DFT results

At the r²SCAN+rVV10//rev-vdW-DF2 level, the CH2C(C)OH adsorbate on Rh(211) (remark: the same calculation in rev-vdW-DF2 missed its lab check; the slab's lower magnetic state isn't used) shows a formation energy relative to CH4(g), H2O(g) and H2(g) of 2.79 eV.
According to DFT (r2SCAN), fluorine interstitial (F_i) in a-In-Ga-Zn-O with In:Ga:Zn = 2:2:1 (mean over sites, Fermi level at the conduction band minimum, against ½F2) (remark: a learned potential made the glass; not checked against measurements) has an E_f (q = -1) of -3.24 eV.
At the DD-PBE0 level, substitutional Cl at the O site in amorphous In2O3 (fourfold oxygen site, In–O bonds of 2.10, 2.18, 2.21 and 2.22 Å before substitution, εF at the CBM, ½Cl2 and ½O2 as references) (remark: a learned potential made the glass; not checked against measurements; one site in one model) shows an E_f (q = +1) of 1.41 eV.
According to optB88-vdW//rev-vdW-DF2, Mo(EtCp)2 adsorbed on Mo(110) (remark: the same calculation in rev-vdW-DF2 missed its lab check) has a formation energy with Mo(s), CH4(g) and H2(g) as reference states of 10.26 eV.
According to RPBE//rev-vdW-DF2, the CH2CCHC adsorbate on Ru(10-15) (remark: the same calculation in rev-vdW-DF2 missed its lab check) has an E_f (vs. CH4(g), H2(g)) of 4.43 eV.
At the RPBE//rev-vdW-DF2 level, Mo(HN(CH3)2)(N(CH3)2)2(NH2) adsorbed on Mo/N-terminated β-Mo2N(001) (remark: the same calculation in rev-vdW-DF2 missed its lab check) shows an energy of formation from Mo(s), CH4(g), NH3(g) and H2(g) of 6.56 eV.
At the DD-PBE0 level, N_O in low-density a-InGaZnO4 (5.24 g/cm³) (O site, d(O–Ga) = 1.81, 1.85 Å and d(O–Zn) = 2.01 Å in the pristine structure, EF = E_CBM, chemical potentials from ½N2 and ½O2) (remark: a learned potential made the glass; not checked against measurements, and a related check on crystals missed; a single hole may be bound too weakly; one site in one model; may include the glass's own relaxation) shows an E_f (q = 0) of 4.61 eV.
According to RPBE//rev-vdW-DF2, CH3O on the mixed nickel/silicon-terminated NiSi (111) surface (remark: the same calculation in rev-vdW-DF2 missed its lab check) has a formation energy relative to CH4(g), H2O(g) and H2(g) of 0.23 eV.
According to RPBE//rev-vdW-DF2, SiF3 adsorbed on Ir(111) (remark: the same calculation in rev-vdW-DF2 missed its lab check) has a formation energy relative to HF(g), SiH4(g) and H2(g) of -4.23 eV.
According to hybrid DFT (HSE06), an O vacancy near the interface of Hf0.5Zr0.5O2/SiO2 on Si(001) (0.1 Å into the amorphous SiO2 from interface 1, the upper (001) face of Si against SiO2, at a site bonded to 2 Si, Fermi level at the VBM of Si, against O2 molecules) (remark: one site in one model; not checked against measurements) has an E_f (q = 0) of 4.45 eV.
At the HSE06 (relaxed in HSE06) level, the Cl_O defect in a-In-Zn-O (In/Zn = 1/5) (on a fourfold O site with Zn (2.00, 2.11 Å) and In (2.15, 2.21 Å) neighbors in the pristine host, Fermi energy at the conduction band edge, with respect to ½Cl2 and ½O2) (remark: a learned potential made the glass; not checked against measurements; one site in one model) shows an E_f (q = +1) of 1.11 eV.
According to DFT (r2SCAN), N on O's site in amorphous Ga-Zn oxide (Ga:Zn = 1:2) (at an O site originally bonded to Ga at 1.83 Å, Ga at 1.85 Å, Zn at 1.99 Å, Fermi level at the conduction band minimum, against ½N2 and ½O2) (remark: a learned potential made the glass; not checked against measurements, and a related check on crystals missed; one site in one model) has an E_f (q = +1) of 6.07 eV and an E_f (q = -1) of 3.53 eV.